Simulation summary

1. surface reaction CH3C(O)O(ads) + O(ads) → CH2C(O)O(ads) + OH(ads) on Mo(321): RPBE//rev-vdW-DF2 (remark: not checked against measurements) reaction energy with each species adsorbed separately 0.97 eV
2. surface reaction CH3C(CH)O_ads → CH3CCH_ads + O_ads on CoAl(110), Al/Co termination: harmonic transition-state theory on optB88-vdW//rev-vdW-DF2 (remark: the same calculation in rev-vdW-DF2 missed its lab check on barriers) log10 of the forward rate constant in s⁻¹ at 200 °C 10.1, log10 of the forward rate constant in s⁻¹ at 300 °C 10.6, log10 of the forward rate constant in s⁻¹ at 400 °C 10.9, log10 of the reverse rate constant in s⁻¹ at 300 °C, per site at unit coverages 0.9